Computed values

Calculations on a free-standing (10-10) nanofilm (thickness 1.68 nm) of palladium silicide in P-62m ([1-210] transport at 300 K, 21 atomic layers, two Pd-terminated surfaces with an as-cut outer Pd–Si interlayer distance of 0.34 Å) with PBEsol on rescaled r²SCAN geometries (remark: not checked against measurements) yield a ballistic conductance per width (Fermi level shifted by -0.2 eV) of 7.80 G₀/nm, a ballistic conductance per width (Fermi level shifted by -0.1 eV) of 6.18 G₀/nm, a ballistic conductance per width (Fermi level shifted by +0.1 eV) of 5.90 G₀/nm and a ballistic conductance per width (Fermi level shifted by +0.2 eV) of 6.46 G₀/nm.
With r2SCAN, we obtain for a free-standing 1.87 nm thick (110) film of TaN in Fm-3m (12 atomic layers, 300 K, current along [1-10]) (remark: not checked against measurements; magnetic here, unlike the bulk, perhaps spuriously) a ballistic conductance per width (Fermi level shifted by -0.2 eV) of 12.3 G₀/nm, a ballistic conductance per width (Fermi level shifted by -0.1 eV) of 12.3 G₀/nm, a ballistic conductance per width (Fermi level shifted by +0.1 eV) of 12.7 G₀/nm and a ballistic conductance per width (Fermi level shifted by +0.2 eV) of 14.1 G₀/nm.